Computed values

Formula  Case  Theory  Remark  Result
polar orthorhombic (Pca2_1) HfO2, Sn on 6.25% of cation sites, uncompensated O vacancies on 1.56% of O sites  relaxed lattice parameters and positions (zero stress), one Hf30Sn2O63 SQS, no configurational averaging  r²SCAN+rVV10  -  density 10.322 g/cm³; effective polar phonon frequency 306 cm-1
aqueous oxidation of the Si-Si bond of SiH(OSiH3)2-SiH3 (a cluster model of silicon's native oxide) by H2O2  with 3 extra water molecules treated explicitly, 1 mol L⁻¹ etchant, oxidation via a multistep mechanism  r²SCAN-D4/SMD//B3LYP-D4  this method missed its lab check  Gibbs energy barrier at 25 °C (largest rise from the reactants or any minimum reached first) 55.6 kJ/mol; log10 of the Eyring rate per bond in s⁻¹ (25 °C, 1 mol/L of etchant) 3.0